| compound | space group | method | remark | magnetic moment [μ_B/atom] |
|---|---|---|---|---|
| TaFeY4O10 | Pm | r²SCAN+U | - | 0.0 |
| SnCl2 | Fm-3m | r2SCAN | - | 0.0 |
| Y4GaN5 | Pca21 | r2SCAN | - | 0.0 |
| Sn2RuSc | P-3m1 | r2SCAN | the magnetic order is undecided | 0.1 |
| CrY | P4/nmm | r2SCAN | - | 0.1 |
| SrScSiBO6 | P21/c | r2SCAN | - | 0.0 |
| ZnPd4Ni3 | P4/mmm | PBEsol | - | 0.3 |
| PtRhCo | I4mm | r2SCAN | - | 1.2 |
| Co2Fe6V3O20P | C2 | r²SCAN+U | - | 0.0 |
| ordered Sn0.75Si0.25 | I-42d | r2SCAN | - | 0.0 |
| TiHf2N4 | P4_122 | r2SCAN | - | 0.0 |
| BiPd4Mg3ScTe3 | P-43m | r²SCAN+rVV10 | - | 0.0 |
| HgGeMoBr6 | C2/m | r²SCAN+rVV10 | - | 0.0 |
| BaTi5GaN2 | I4mm | r2SCAN | the magnetic order is undecided | 0.0 |
| HfZr2C | C2221 | r2SCAN | - | 0.0 |
| RuCoNiO4 | Imma | r²SCAN+U | - | 0.4 |